Relaxed structures from a DFT study of randomly placed Ti atoms on Ni sites in NiSi (Pnma); 12.0 per 100 lattice sites, or 24% of the Ni sites

They can include metastable forms, forms that only their symmetry keeps from distorting, and reference structures, such as a clean host or a free molecule. Many lattices were held, and may come from another functional. Learned potentials proposed many of the starting structures, and made any amorphous part.

A periodic cell (73 Ni, 96 Si and 23 Ti atoms), relaxed in PBEsol with the lattice free:
192
Lattice="0.1161 6.1669 -12.0438 -11.037 -6.058 -5.8528 -11.1593 6.0712 6.0662" pbc="T T T"
Ni -10.87 -0.443 -15.96
Si -12.735 0.753 -15.155
Si -9.062 2.466 -14.529
Si -14.852 2.31 -14.399
Ni -5.186 3.693 -14.084
Ni -16.514 3.99 -13.917
Ni -10.786 0.995 -13.835
Ni -10.89 3.8 -13.776
Ni -13.746 0.655 -13.059
Ni -8.315 4.061 -13.075
Ni -8.114 0.923 -12.995
Ni -13.78 4.045 -13.038
Si -11.888 -0.616 -12.467
Si -12.019 2.319 -12.458
Si -6.659 2.676 -12.534
Si -17.62 5.367 -12.303
Si -11.966 5.229 -12.246
Si -4.404 3.833 -11.834
Si -15.633 3.992 -11.762
Si -9.967 -2.244 -11.56
Si -9.937 0.862 -11.615
Si -9.995 3.811 -11.519
Si -10.058 6.625 -11.478
Ni -2.757 5.368 -10.962
Ti -13.935 2.355 -10.92
Ni -8.308 -0.705 -10.776
Ni -13.817 -0.658 -10.748
Ni -8.286 2.364 -10.744
Ni -13.79 5.319 -10.736
Ni -8.292 5.377 -10.712
Ni -19.31 5.417 -10.579
Ti -5.586 2.251 -10.265
Ti -5.692 5.339 -10.265
Ti -11.154 -0.663 -10.07
Ti -16.608 2.32 -10.096
Ni -11.054 2.26 -10.117
Ni -11.078 5.188 -9.983
Ti -11.141 -3.667 -9.89
Ti -16.619 5.331 -9.9
Si -1.497 3.988 -9.528
Si -12.682 6.849 -9.318
Si -7.381 6.998 -9.269
Si -12.951 0.847 -9.185
Si -7.348 0.78 -9.177
Si -12.74 3.753 -9.173
Si -7.426 3.844 -9.177
Si -18.341 6.949 -9.058
Si -12.873 -1.995 -8.875
Si -18.393 3.864 -8.942
Si -3.658 5.3 -8.759
Si -3.594 2.488 -8.662
Si -9.138 -0.877 -8.617
Si -14.77 8.036 -8.61
Si -9.325 2.37 -8.513
Si -14.592 5.334 -8.496
Si -9.42 5.344 -8.492
Si -9.259 8.462 -8.487
Si -15.022 -0.639 -8.43
Si -14.764 2.33 -8.446
Si -20.351 5.437 -8.325
Ni -5.296 0.978 -7.988
Ni -5.422 3.89 -8.011
Ni -5.475 6.704 -8.007
Ni -10.833 -2.153 -7.658
Ti -10.987 0.667 -7.699
Ni -10.98 6.958 -7.738
Ni -16.52 1.005 -7.649
Ni -16.427 3.872 -7.566
Ni -10.933 9.942 -7.597
Ni -11.051 3.658 -7.545
Ti -16.419 6.845 -7.364
Ti -13.6 9.861 -7.345
Ni -2.532 3.967 -7.247
Ni -8.379 0.712 -7.064
Ni -8.316 6.821 -7.11
Ni -8.336 10.073 -7.133
Ni -8.429 3.911 -7.034
Ti -7.936 -2.206 -6.879
Ni -14 -1.996 -6.868
Ni -13.774 0.792 -6.925
Ni -19.433 3.781 -6.895
Ni -13.621 6.817 -6.949
Ti -13.696 3.795 -6.787
Si -6.482 8.39 -6.769
Si -6.546 2.408 -6.644
Si -12.088 -3.736 -6.507
Si -6.584 5.29 -6.497
Si -6.398 -0.327 -6.405
Si -17.643 2.366 -6.182
Si -17.773 5.213 -6.173
Si -11.89 5.425 -6.238
Si -11.945 8.376 -6.194
Si -11.978 11.584 -6.238
Si -12.137 -0.879 -6.087
Si -11.975 2.113 -5.935
Si -4.447 4.018 -5.861
Si -4.559 6.721 -5.851
Si -4.412 0.846 -5.782
Si -9.936 -5.266 -5.565
Si -10.012 6.799 -5.53
Si -15.783 -2.205 -5.372
Si -9.918 -2.181 -5.416
Si -15.54 0.843 -5.439
Si -10.099 3.923 -5.352
Si -10.068 10.122 -5.428
Si -10.117 0.546 -5.294
Si -15.722 3.89 -5.253
Si -15.096 6.721 -5.145
Ti -8.208 8.496 -4.963
Ti -2.705 2.468 -4.872
Ni -8.225 5.392 -4.859
Ti -13.921 -3.846 -4.783
Ti -8.277 2.274 -4.847
Ni -13.781 8.594 -4.793
Ni -8.228 -3.895 -4.681
Ni -13.95 -0.836 -4.677
Ni -8.17 -0.611 -4.743
Ni -19.378 2.253 -4.665
Ni -13.931 2.376 -4.691
Ni -13.666 5.132 -4.667
Ni -5.585 -0.51 -4.186
Ti -5.506 2.422 -4.152
Ni -5.585 5.362 -4.217
Ni -11.037 8.344 -4.105
Ti -11.216 -3.756 -4.027
Ni -16.709 -0.569 -4.013
Ni -16.727 2.207 -3.956
Ni -16.792 5.499 -3.963
Ni -11.133 5.456 -4.008
Ni -11.254 -0.921 -3.884
Ni -10.914 2.241 -3.881
Si -7.135 -2.259 -3.452
Si -12.8 0.78 -3.368
Si -12.863 6.9 -3.383
Si -1.818 0.681 -3.274
Si -18.338 3.813 -3.297
Si -7.273 3.974 -3.271
Si -7.254 6.85 -3.267
Si -12.776 3.688 -3.207
Si -12.974 -2.263 -3.066
Si -18.384 0.777 -3.103
Si -7.297 0.764 -3.131
Si -3.849 -0.724 -2.75
Si -9.23 5.518 -2.7
Si -9.376 -0.791 -2.638
Si -14.895 -0.7 -2.57
Si -14.887 5.37 -2.567
Si -9.297 8.371 -2.614
Si -14.952 2.324 -2.532
Si -20.338 2.331 -2.36
Si -3.605 2.368 -2.39
Si -9.145 2.165 -2.326
Ni -5.387 0.931 -1.964
Ni -10.983 9.918 -1.95
Ni -11.073 6.831 -1.909
Ni -5.503 3.755 -1.806
Ni -16.548 0.709 -1.713
Ni -11.045 0.763 -1.667
Ni -16.605 3.859 -1.724
Ti -10.848 3.872 -1.683
Ni -8.233 4.031 -1.189
Ni -13.824 6.967 -1.189
Ni -2.724 0.579 -1.144
Ni -13.911 3.827 -1.087
Ni -8.245 6.896 -1.123
Ni -8.375 0.458 -0.994
Ti -13.686 0.857 -0.977
Ni -19.286 0.85 -0.908
Si -6.478 -0.811 -0.746
Si -6.64 2.235 -0.515
Si -6.446 5.412 -0.464
Si -12.07 8.437 -0.548
Si -12.238 5.454 -0.354
Si -17.493 2.089 -0.147
Si -11.857 2.267 -0.089
Si -4.615 0.582 0.158
Si -10.121 7.158 0.183
Si -15.791 3.962 0.448
Si -15.63 0.639 0.504
Si -10.474 3.954 0.855
Ti -8.573 2.329 0.981
Ti -8.483 5.399 1.049
Ni -13.979 5.39 1.106
Ti -13.92 2.484 1.316
Ni -5.655 2.098 1.767
Ni -11.08 5.841 1.839
Ni -16.662 2.114 1.981
Ni -11.136 2.122 2.09
Si -12.402 4.116 2.538
Si -7.312 3.804 2.569
Si -9.381 5.411 3.458
Ni -11.06 6.798 4.193

A periodic cell (73 Ni, 96 Si and 23 Ti atoms), relaxed in PBEsol with the lattice free:
192
Lattice="0.0969 -0.241 -11.8138 -10.9951 -9.5893 -0.1286 -10.7909 9.3856 0.3046" pbc="T T T"
Si -9.528 -5.86 -11.472
Si -4.088 -2.26 -11.469
Si -4.752 3.489 -11.546
Si -9.351 3.706 -11.489
Si -4.609 0.519 -11.431
Si -9.967 -2.86 -11.3
Si -20.627 0.438 -11.271
Si -9.625 7.048 -11.281
Si -15.37 -2.694 -11.174
Si -9.76 0.498 -11.176
Si -14.899 3.572 -11.175
Si -15.123 0.523 -10.976
Ni -2.623 -0.673 -10.798
Ni -2.854 2.049 -10.682
Ni -8.199 -4.079 -10.582
Ni -13.404 -1.273 -10.612
Ni -8.294 -1.282 -10.58
Ni -18.889 1.837 -10.554
Ni -13.338 5.278 -10.633
Ti -13.828 -4.607 -10.484
Ni -18.951 -1.071 -10.488
Ni -13.278 2.164 -10.531
Ti -5.502 -3.971 -10.449
Ni -8.018 5.584 -10.445
Ni -8.174 1.977 -10.347
Ni -16.532 -4.565 -10.171
Ni -10.681 -7.361 -10.055
Ni -10.811 -4.636 -9.991
Ni -10.862 -1.159 -10.034
Ni -5.665 -1.074 -9.986
Ti -10.703 5.276 -9.914
Ti -5.709 1.978 -9.784
Ni -16.185 2.23 -9.755
Ni -10.692 2.273 -9.824
Ni -16.196 -1.064 -9.721
Ni -10.653 8.387 -9.702
Si -7.09 -5.773 -9.448
Si -12.287 -2.866 -9.317
Si -12.386 0.444 -9.313
Si -1.497 0.638 -9.327
Si -12.437 -6.216 -9.209
Si -12.586 6.959 -9.235
Si -17.706 -2.689 -9.141
Si -7.235 -2.636 -9.076
Si -17.878 0.392 -9.117
Si -7.26 3.79 -9.086
Si -7.432 0.208 -9.02
Si -12.452 3.728 -9.013
Si -3.739 -1.09 -8.755
Si -8.879 -7.468 -8.738
Si -14.279 -1.127 -8.517
Si -3.514 1.99 -8.483
Si -9.085 -4.337 -8.422
Si -9.426 -1.328 -8.365
Si -14.335 2.284 -8.423
Si -14.481 5.306 -8.393
Si -15.328 -4.227 -8.265
Si -19.779 -1.127 -8.339
Si -8.792 5.375 -8.224
Si -9.165 2.089 -8.1
Ni -10.703 -9.077 -8.041
Ni -5.348 -2.556 -7.827
Ni -5.393 0.304 -7.844
Ni -10.851 0.437 -7.585
Ti -15.973 0.565 -7.587
Ti -10.686 6.846 -7.596
Ni -10.807 -3.115 -7.528
Ni -16.102 -2.234 -7.479
Ni -16.144 3.681 -7.506
Ti -10.585 -6.264 -7.434
Ni -10.664 3.987 -7.447
Ni -7.933 -5.924 -7.257
Ni -2.67 -2.504 -7.207
Ti -5.293 3.198 -7.239
Ni -2.893 0.243 -7.146
Ti -13.602 -5.74 -6.976
Ti -13.506 -2.987 -7.023
Ni -8.229 -2.677 -6.959
Ni -8.503 0.099 -6.909
Ni -18.858 0.526 -6.88
Ni -18.97 -2.696 -6.846
Ti -13.357 0.504 -6.83
Si -12.286 -7.916 -6.723
Ti -13.38 3.893 -6.661
Si -6.854 1.466 -6.48
Ti -7.823 3.776 -6.495
Si -6.416 -4.148 -6.423
Si -1.025 -0.908 -6.367
Si -17.055 -3.954 -6.281
Si -11.735 -1.369 -6.322
Si -6.589 -1.181 -6.325
Si -11.529 2.213 -6.257
Si -17.292 -0.998 -6.004
Si -17.105 2.123 -6.006
Si -11.708 -4.563 -5.888
Si -9.978 -8.762 -5.827
Si -11.705 5.567 -5.757
Si -4.443 -2.539 -5.656
Si -4.667 0.402 -5.672
Si -9.866 -2.806 -5.363
Si -9.329 -5.344 -5.35
Si -15.158 -2.421 -5.277
Si -10.18 0.296 -5.31
Si -9.917 3.87 -5.183
Si -9.88 7.154 -5.165
Ni -8.255 -7.314 -5.087
Si -15.211 0.602 -5.081
Ni -3.158 2.042 -5.129
Si -15.239 3.808 -5.039
Ni -2.923 -0.923 -4.921
Ni -8.413 1.545 -4.765
Si -4.923 3.851 -4.82
Ni -7.919 -3.761 -4.662
Ni -13.398 -1.107 -4.65
Ni -19.118 -0.951 -4.695
Ni -13.351 2.021 -4.736
Ti -11.266 -6.841 -4.614
Ni -8.305 -1.148 -4.631
Ni -13.524 5.564 -4.38
Ti -8.032 5.634 -4.375
Ni -5.788 1.818 -4.3
Ti -13.67 -4.841 -4.243
Ni -5.399 -3.876 -4.055
Ni -5.571 -1.069 -4.111
Ni -10.968 -1.402 -4.02
Ni -10.885 2.143 -4.003
Ni -16.33 -3.703 -3.911
Ni -10.872 8.84 -3.895
Ni -10.921 -4.174 -3.797
Ni -16.243 -1.022 -3.827
Ni -16.369 2.231 -3.844
Si -7.445 3.316 -3.826
Si -7.202 -5.65 -3.62
Si -1.979 0.775 -3.607
Ti -10.784 5.451 -3.394
Si -12.361 0.459 -3.296
Si -18 0.588 -3.335
Si -12.619 3.675 -3.341
Si -7.267 0.357 -3.225
Si -12.673 -2.764 -3.119
Si -7.125 -2.429 -3.057
Si -12.54 7.29 -3.109
Si -9.197 -7.162 -3.004
Si -17.971 -2.254 -3.04
Si -3.959 2.251 -2.938
Si -14.408 2.22 -2.691
Si -12.541 -6.484 -2.6
Si -3.907 -0.807 -2.6
Si -14.351 -0.98 -2.5
Si -20.036 -0.739 -2.527
Si -9.157 2.06 -2.479
Si -9.025 -4.055 -2.445
Si -9.464 -0.987 -2.412
Si -14.692 -3.83 -2.153
Ti -5.636 3.981 -2.191
Si -14.282 5.628 -2.184
Ti -11.079 -8.509 -2.129
Si -8.888 6.115 -1.991
Ni -5.58 0.814 -1.783
Ni -10.824 3.585 -1.776
Ni -10.607 -5.625 -1.735
Ni -10.852 -2.782 -1.69
Ti -16.098 0.645 -1.727
Ni -8.224 4.003 -1.695
Ni -5.391 -2.653 -1.633
Ti -16.081 3.872 -1.645
Ni -10.773 7.462 -1.61
Ni -16.271 -2.268 -1.547
Ni -10.824 0.794 -1.547
Ni -8.099 -5.976 -1.424
Ni -14.079 -5.794 -1.183
Ni -2.539 -2.045 -1.189
Ti -2.747 0.962 -1.168
Ni -18.975 0.73 -1.069
Ni -13.377 3.761 -1.062
Ni -8.271 -2.312 -0.987
Ni -8.236 0.409 -1.047
Ni -13.592 -2.365 -0.859
Ni -18.869 -1.951 -0.862
Ti -13.421 0.806 -0.897
Si -7.001 -4.166 -0.671
Si -6.927 2.371 -0.474
Si -11.682 5.517 -0.542
Si -12.062 -4.277 -0.414
Si -11.752 -1.05 -0.418
Si -6.485 -0.953 -0.373
Si -6.633 5.577 -0.408
Si -0.879 -0.555 -0.309
Si -11.984 -6.983 -0.238
Si -17.188 2.203 -0.09
Si -11.621 2.454 -0.096
Si -17.2 -0.697 0.004

A periodic cell (73 Ni, 96 Si and 23 Ti atoms), relaxed in PBEsol with the lattice free:
192
Lattice="5.5045 -0.013 -11.7232 11.1486 6.469 5.9324 5.3197 -12.4753 -0.0975" pbc="T T T"
Ni 8.417 -6.291 -11.165
Ni 8.054 -3.75 -10.798
Ti 10.525 -9.932 -10.048
Ti 5.333 -0.59 -10.004
Si 8.397 -8.17 -9.939
Ti 10.656 -7.074 -9.879
Ni 11.215 -3.974 -9.859
Si 9.367 0.71 -9.412
Si 9.185 -5.12 -9.322
Si 9.396 -2.391 -9.334
Si 14.617 -8.782 -9.209
Si 7.408 -0.884 -8.651
Si 12.646 -10.19 -8.64
Si 7.242 -3.739 -8.512
Si 12.732 -0.72 -8.439
Si 12.572 -7.128 -8.26
Si 12.915 -3.994 -8.202
Ni 11.183 -2.423 -7.865
Ni 11.082 0.832 -7.914
Ni 10.967 -5.322 -7.786
Ni 5.535 -2.276 -7.739
Ni 11.103 -8.81 -7.552
Ti 8.414 -8.894 -7.542
Ni 16.388 -5.914 -7.487
Ti 5.713 0.622 -7.432
Ni 8.39 0.627 -7.262
Ni 8.266 -5.498 -7.212
Ti 11.107 3.446 -7.194
Ni 13.92 3.733 -7.158
Ni 8.371 -2.236 -7.094
Ni 13.878 0.887 -7.085
Ni 18.911 -6.054 -7.014
Ni 13.853 -2.165 -7.016
Ni 13.866 -5.708 -6.853
Ti 13.828 -8.822 -6.734
Ni 8.081 -11.627 -6.632
Si 10.137 -0.859 -6.557
Si 10.01 -6.999 -6.547
Si 15.499 -3.866 -6.466
Si 10.043 -3.805 -6.386
Si 15.493 5.33 -6.431
Si 4.146 -1.039 -6.325
Si 15.528 -0.649 -6.203
Si 15.561 2.395 -6.205
Si 10.005 -10.173 -5.972
Si 15.482 -7.173 -5.764
Si 9.787 1.523 -5.833
Si 6.479 -8.366 -5.738
Si 6.643 -5.451 -5.661
Si 11.965 -5.351 -5.656
Si 20.256 -4.804 -5.66
Si 12.184 1.19 -5.704
Si 17.492 4.072 -5.707
Si 6.564 -2.114 -5.623
Si 12.126 -2.18 -5.538
Si 7.091 1.443 -5.487
Si 11.762 -8.369 -5.357
Si 17.329 -5.364 -5.397
Si 17.345 -2.282 -5.377
Si 12.668 4.457 -5.35
Si 17.442 1.016 -5.154
Ni 8.249 -7.044 -5.003
Ni 8.295 -3.693 -4.971
Ni 8.244 -0.561 -4.958
Ni 8.086 -9.84 -4.838
Ni 13.764 -3.822 -4.784
Ni 13.732 -0.458 -4.774
Ni 13.433 -6.925 -4.655
Ni 13.817 2.541 -4.72
Ni 5.669 -0.129 -4.558
Ni 13.532 -9.541 -4.376
Ni 19.105 -6.434 -4.354
Ni 5.833 -3.864 -4.302
Ni 18.787 -3.781 -4.264
Ti 2.538 -0.99 -4.319
Ti 10.953 -0.36 -4.205
Ti 10.938 2.88 -4.236
Ni 10.862 -6.721 -4.082
Ti 5.224 -6.821 -3.961
Ni 16.252 -3.863 -4.015
Ti 11.005 -3.794 -3.968
Ni 16.308 -0.625 -3.978
Ni 16.456 2.807 -4.034
Ni 10.983 -9.993 -3.921
Ni 16.556 -6.81 -3.764
Si 9.121 -5.406 -3.564
Si 4.716 -1.994 -3.627
Si 3.941 -4.68 -3.544
Si 9.171 -2.024 -3.507
Si 3.93 1.009 -3.471
Si 9.247 -8.419 -3.444
Si 14.645 -5.402 -3.321
Si 14.68 -2.158 -3.321
Si 9.063 1.04 -3.337
Si 14.84 1.072 -3.307
Si 14.707 4.155 -3.161
Si 14.649 -8.075 -3.104
Si 20.047 -5.032 -2.83
Si 7.509 -3.681 -2.813
Si 7.073 -0.728 -2.73
Si 7.304 -10.015 -2.579
Si 7.295 -6.774 -2.63
Si 12.53 -6.731 -2.467
Si 12.863 -0.473 -2.548
Si 12.676 2.445 -2.497
Si 12.961 -3.714 -2.414
Si 17.992 -0.518 -2.426
Si 17.722 -3.947 -2.211
Si 7.343 2.522 -2.235
Si 18.199 -6.754 -2.127
Ni 5.625 -8.481 -2.029
Ni 10.955 -8.445 -1.913
Ni 5.824 -5.03 -1.903
Ti 11.045 -2.167 -1.85
Ni 10.868 0.835 -1.932
Ni 5.682 0.943 -1.91
Ni 16.665 1.349 -1.897
Ni 16.421 -2.104 -1.765
Ni 10.983 -5.174 -1.692
Ni 5.858 -2.517 -1.737
Ti 2.976 -2.394 -1.691
Ni 16.252 -5.489 -1.631
Ni 11.097 4.19 -1.637
Ni 3.336 -4.99 -1.461
Ni 2.989 0.571 -1.473
Ni 8.276 -8.28 -1.259
Ni 8.326 -2.106 -1.268
Ni 8.206 0.717 -1.165
Ni 13.61 -8.332 -1.09
Ti 8.503 -5.099 -1.116
Ni 13.945 1.065 -1.112
Ni 13.728 -5.337 -0.972
Ni 13.687 3.857 -0.985
Si 4.766 -6.682 -0.821
Si 9.841 -10.08 -0.722
Ti 13.863 -1.94 -0.746
Si 4.81 -0.828 -0.664
Si 9.989 2.436 -0.554
Si 15.73 -0.236 -0.486
Si 9.991 -6.992 -0.393
Si 6.218 -11.694 -0.255
Si 9.897 -0.633 -0.324
Si 15.312 -6.937 -0.237
Si 15.516 -3.779 -0.226
Si 4.64 -3.7 -0.159
Si 15.553 2.669 -0.25
Si 10.145 -3.597 -0.001
Si 6.331 -8.353 0.087
Si 11.966 0.784 0.071
Si 11.785 -8.584 0.27
Si 6.466 0.814 0.311
Si 6.606 -5.477 0.427
Si 11.941 -5.405 0.456
Si 6.829 -2.474 0.463
Si 11.855 3.962 0.538
Ti 7.893 -10.158 0.694
Si 17.355 -5.118 0.714
Ti 2.707 -0.892 0.69
Si 11.917 -2.191 0.82
Ni 8.22 2.354 0.918
Ni 13.436 -7.194 1.017
Ni 13.44 2.411 1.002
Ni 8.125 -7.181 1.087
Ni 8.126 -0.648 1.077
Ni 13.625 -3.818 1.307
Ni 8.364 -4.026 1.394
Ni 5.559 -0.834 1.648
Ni 10.937 2.163 1.678
Ni 5.461 2.358 1.684
Ni 10.772 -7.144 1.788
Ni 16.732 -3.219 1.766
Ni 10.856 -0.427 1.781
Ti 13.53 -0.187 1.818
Ni 16.271 -6.885 1.857
Si 9.4 3.783 2.334
Si 14.253 -5.743 2.404
Ti 10.923 -4.159 2.388
Si 9.236 -2.141 2.498
Si 9.191 0.869 2.471
Si 14.835 -2.291 2.615
Si 9.069 -5.864 2.685
Si 12.493 -7.336 3.146
Si 7.307 2.302 3.077
Si 12.695 2.165 3.207
Si 13.157 -3.932 3.676
Ti 15.856 -4.586 3.751
Ti 11.414 -2.035 3.83
Si 12.259 5.791 3.813
Ni 11.084 3.74 3.878
Ni 10.896 0.887 4.052
Si 12.885 -0.116 4.502
Ti 14.301 -2.256 5.237
